[transition-state theory on HSE06-D3(BJ)//r2SCAN+rVV10] silanol-terminated SiO2(101) in the α-cristobalite structure, αOH = 4.9 OH/nm² (single silanols only), reaction O-Si(nPr)Cl2* + H2O → O-SiCl2(OH)* + C3H8 (co-reactant's ligand exchange; following O-H* + Si(nPr)Cl3 → O-Si(nPr)Cl2* + HCl; the grafted Si is bonded to one O of the surface), A = 1.63 nm² per surface cell (remark: r2SCAN+rVV10 missed its lab check on barriers; a higher saddle may lie on the way): log10 of the rate constant of crossing the barrier in s⁻¹ (from the adsorbed state, 300 °C) = -7.9, log10 of the rate constant of crossing the barrier in s⁻¹ (from the adsorbed state, 400 °C) = -5.0
[transition-state theory on ωB97M-V//r2SCAN+rVV10] Si(100)-(2×1), with one OH and one H on each dimer, and every OH on the same side of the row, reaction O-H* + O-HfCl3* → (O)2HfCl2* + HCl (later ligand exchange; following O-H* + HfCl4 → O-HfCl3* + HCl; the grafted Hf is bonded to one O and one OH of the surface), 1.18 nm² cell (remark: r2SCAN+rVV10 missed its lab check on barriers; the products lie above the transition state): log10 of the rate constant of crossing the barrier in s⁻¹ (100 °C) = 3.4, log10 of the rate constant of crossing the barrier in s⁻¹ (200 °C) = 5.2, log10 of the rate constant of crossing the barrier in s⁻¹ (300 °C) = 6.5, log10 of the rate constant of crossing the barrier in s⁻¹ (400 °C) = 7.3
[transition-state theory on ωB97M-V//r2SCAN+rVV10] H-covered Si(001)-2×1, with one C atom just under the site, reaction SiCl2(g) + H* → SiHCl2* (insertion in a surface bond) at a surface Si atom, A = 2.36 nm² per surface cell (remark: not checked against measurements): log10 of the rate constant of crossing the barrier in s⁻¹ (from the adsorbed state, 800 °C) = 9.6, log10 of the rate constant of crossing the barrier in s⁻¹ (from the adsorbed state, 1000 °C) = 10.0
[transition-state theory on rev-vdW-DF2//r2SCAN+rVV10] clean Si(001)-(2×1) with a subsurface Ge atom under the reaction site, reaction SiH3CH3(g) → SiH2CH3* + H* (dissociative adsorption) at the two atoms of one dimer (bare Si and bare Si), A = 2.36 nm² per surface cell (remark: r2SCAN+rVV10 missed its lab check on barriers): log10 of the rate constant of crossing the barrier in s⁻¹ (from the adsorbed state, 800 °C) = 10.6, log10 of the rate constant of crossing the barrier in s⁻¹ (from the adsorbed state, 1000 °C) = 10.9
[transition-state theory on rev-vdW-DF2//r2SCAN+rVV10] otherwise clean AlN(11-20), reaction NH2* → NH* + H* (decomposition of an adsorbed fragment; the group's H moves to a surface N atom that is three or more bonds from its site, and its N atom bonds to a surface Al atom that is two bonds from its site) at two bonded surface atoms (Al-NH2 and N-H), 1.07 nm² cell (remark: r2SCAN+rVV10 missed its lab check on barriers): log10 of the rate constant of crossing the barrier in s⁻¹ (1100 °C) = 6.8, log10 of the rate constant of crossing the barrier in s⁻¹ (1350 °C) = 7.7, log10 of the rate constant of crossing the barrier in s⁻¹ (1600 °C) = 8.4
[transition-state theory on r2SCAN+rVV10] clean (10-10)-oriented slab of wurtzite ZnO, etch step *OH + *OH → *O + H2O(g) (H2O forming from OH and a neighbouring OH; once the site has reacted with 2 HCl), surface area of 1.34 nm² per cell (remark: not checked against measurements; the initial surface may have a lower form; the products lie above the transition state): log10 of the rate constant of crossing the barrier in s⁻¹ (25 °C) = -17.5, log10 of the rate constant of crossing the barrier in s⁻¹ (250 °C) = -4.2, log10 of the rate constant of crossing the barrier in s⁻¹ (600 °C) = 2.8
[transition-state theory on RPBE//r2SCAN+rVV10] hydrogen-passivated germanium (110) surface outside the reaction site, reaction SiH3* + H* → SiH2* + H2(g) (elimination from an adsorbed fragment; the group's H leaves with the other site's H) at two bonded surface atoms (Ge-SiH3 and Ge-H), A = 1.36 nm² per surface cell (remark: not checked against measurements): log10 of the rate constant of crossing the barrier in s⁻¹ (300 °C) = -4.0, log10 of the rate constant of crossing the barrier in s⁻¹ (400 °C) = -1.5, log10 of the rate constant of crossing the barrier in s⁻¹ (500 °C) = 0.4
[transition-state theory on HSE06-D3(BJ)//r2SCAN+rVV10] hydroxylated monoclinic ZrO2(-111), with 4.5 bridging OH per nm², reaction O-Zr(NEtMe)3* + H2O → O-Zr(NEtMe)2(OH)* + HNEtMe (co-reactant's ligand exchange; following O-H* + Zr(NEtMe)4 → O-Zr(NEtMe)3* + HNEtMe; the grafted Zr is bonded to two O of the surface), 1.33 nm² cell (remark: r2SCAN+rVV10 missed its lab check on barriers; the barrier may be largely the molecule's release from another site): log10 of the rate constant of crossing the barrier in s⁻¹ (from the adsorbed state, 400 °C) = 5.6
[transition-state theory on r2SCAN+rVV10] otherwise H-covered Ge(110), reaction Br* + H* → HBr(g) (recombinative desorption) at two bonded surface atoms (Ge-Br and Sn-H), 1.36 nm² cell (remark: this method missed its lab check on barriers; the products lie above the transition state): log10 of the rate constant of crossing the barrier in s⁻¹ (300 °C) = -1.3, log10 of the rate constant of crossing the barrier in s⁻¹ (400 °C) = 0.9, log10 of the rate constant of crossing the barrier in s⁻¹ (500 °C) = 2.5
[transition-state theory on ωB97M-V//r2SCAN+rVV10] (0001) surface of β-Si3N4 covered by 6.0 NH2 and 6.0 NH per nm², reaction N-Hf(NMe2)3* + N2H4 → N-Hf(NMe2)2(NHNH2)* + HNMe2 (co-reactant's ligand exchange; following N-H* + Hf(NMe2)4 → N-Hf(NMe2)3* + HNMe2; the grafted Hf is bonded to one NH and one NH2 of the surface), A = 1.50 nm² per surface cell (remark: r2SCAN+rVV10 missed its lab check on barriers; a higher saddle may lie on the way): log10 of the rate constant of crossing the barrier in s⁻¹ (from the adsorbed state, 100 °C) = -2.4, log10 of the rate constant of crossing the barrier in s⁻¹ (from the adsorbed state, 200 °C) = 0.8, log10 of the rate constant of crossing the barrier in s⁻¹ (from the adsorbed state, 300 °C) = 2.9, log10 of the rate constant of crossing the barrier in s⁻¹ (from the adsorbed state, 400 °C) = 4.5